DFT results

DyPaNi2B8 (I4/mmm); r²SCAN; volume 10.0 Å3/atom